| formula | system | method | remark | shortest edge of the pseudocubic cell [Å] | middle edge of the pseudocubic cell [Å] | longest edge of the pseudocubic cell [Å] |
|---|---|---|---|---|---|---|
| tetragonal (P42/nmc) ZrO2:La with La at a cation-site fraction of 6.25% and compensating V_O at an O-site fraction of 1.56% | polar-phase (111) in-plane lattice, ε∥ = -1%, this phase in its lowest-energy epitaxial orientation, single quasirandom Zr30La2O63 supercell | GGA-PBEsol | not checked against measurements | 5.102 | 5.104 | 5.207 |
| antipolar o-ZrO2 (Pbca) with Ge substituted at 6.25% of the cation sites | polar-phase (001) in-plane lattice, ε∥ = +3%, this phase in its lowest-energy epitaxial orientation, single quasirandom Zr30Ge2O64 supercell | r²SCAN | not checked against measurements | 4.912 | 5.205 | 5.478 |
| O-deficient, Fe-doped monoclinic Hf0.5Zr0.5O2 (P21/c), 18.8% of cation sites holding Fe and 4.69% of O sites empty for charge neutrality | unstressed, disorder represented by a single Hf13Zr13Fe6O61 quasirandom cell | GGA-PBEsol | not checked against measurements; an electronic state is unsure | 5.108 | 5.133 | 5.276 |
| tetragonal (P42/nmc) Hf0.5Zr0.5O2:Fe with Fe at a cation-site fraction of 12.5% and compensating V_O at an O-site fraction of 3.12% | unstressed, disorder represented by a single Hf14Zr14Fe4O62 quasirandom cell | HSE06 | not checked against measurements; the tetragonal cell is distorted, and is tetragonal only on average | 5.060 | 5.083 | 5.150 |
| Pca2₁ Hf0.5Zr0.5O2 with 6.25% La on cation sites, compensated by vacancies on 1.56% of O sites | polar-phase (001) in-plane lattice, ε∥ = 0%, this phase in its lowest-energy epitaxial orientation, single quasirandom Hf15Zr15La2O63 supercell | r2SCAN+rVV10 | not checked against measurements | 5.066 | 5.109 | 5.281 |
| monoclinic HfO2, space group P21/c, with Ti substituted on 12.5% of the cation sublattice | polar-phase (111) in-plane lattice, ε∥ = -2%, this phase in its lowest-energy epitaxial orientation, single quasirandom Hf28Ti4O64 supercell | GGA-PBEsol | not checked against measurements; the monoclinic phase is strongly distorted | 4.996 | 5.099 | 5.319 |
| tetragonal (P42/nmc) HfO2:In with In at a cation-site fraction of 6.25% and compensating V_O at an O-site fraction of 1.56% | polar-phase (111) in-plane lattice, ε∥ = +2%, this phase in its lowest-energy epitaxial orientation, single quasirandom Hf30In2O63 supercell | GGA-PBEsol | not checked against measurements; the tetragonal cell is distorted, and is tetragonal only on average | 5.079 | 5.103 | 5.214 |
| aluminum-doped monoclinic ZrO2, S.G. P21/c, 6.25% cation-site doping, O-site vacancies 1.56% compensating and 3.12% uncompensated | unstressed, disorder represented by a single Zr30Al2O61 quasirandom cell | LDA | not checked against measurements | 5.069 | 5.148 | 5.209 |
| antipolar o-Hf0.5Zr0.5O2 (Pbca) with Ti substituted at 6.25% of the cation sites | polar-phase (001) in-plane lattice, ε∥ = +3%, this phase in its lowest-energy epitaxial orientation, single quasirandom Hf15Zr15Ti2O64 supercell | r²SCAN | not checked against measurements | 4.887 | 5.181 | 5.423 |
| monoclinic ZrO2, space group P21/c, with Ge substituted on 9.38% of the cation sublattice | unstressed, disorder represented by a single Zr29Ge3O64 quasirandom cell | LDA | not checked against measurements | 5.066 | 5.098 | 5.298 |
| Pb-doped antipolar orthorhombic Pbca ZrO2 with 9.38% Pb on the cation sites and 4.69% charge-compensating O vacancies on the O sites | unstressed, disorder represented by a single Zr29Pb3O61 quasirandom cell | GGA-PBEsol | not checked against measurements | 5.007 | 5.144 | 5.288 |
| Si-doped tetragonal HfO2 (P42/nmc, 12.5% cation substitution) with dopants sequentially filling adjacent cation planes perpendicular to the a axis of the polar phase | Hf28Si4O64 periodic cell, no epitaxial constraint, relaxed lattice | r2SCAN+rVV10 | not checked against measurements; the tetragonal cell is distorted, and is tetragonal only on average | 5.041 | 5.069 | 5.124 |
| antipolar o-HfO2 (Pbca) with Ti substituted at 3.12% of the cation sites | unstressed, disorder represented by a single Hf31TiO64 quasirandom cell | r²SCAN | not checked against measurements | 4.996 | 5.055 | 5.222 |
| monoclinic (P21/c) Hf0.5Zr0.5O2 with Zn on 3.12% of the cation sites and compensating vacancies on 1.56% of the O sites | clamped to the polar phase's (001) plane at +2% biaxial strain, in its own lowest orientation, one quasi-random Zr16Hf15ZnO63 cell | GGA-PBEsol | not checked against measurements | 5.132 | 5.133 | 5.341 |
| Si-doped antipolar o-ZrO2 (Pbca) with Si on 6.25% of cation sites and 3.12% of O sites vacant without charge compensation | unstressed, disorder represented by a single Zr30Si2O62 quasirandom cell | LDA | not checked against measurements | 4.966 | 5.033 | 5.183 |
| Pca2₁ ZrO2 with 3.12% Mg on cation sites, compensated by vacancies on 1.56% of O sites | polar-phase (001) in-plane lattice, ε∥ = -3%, this phase in its lowest-energy epitaxial orientation, single quasirandom Zr31MgO63 supercell | r²SCAN | not checked against measurements | 4.918 | 5.119 | 5.336 |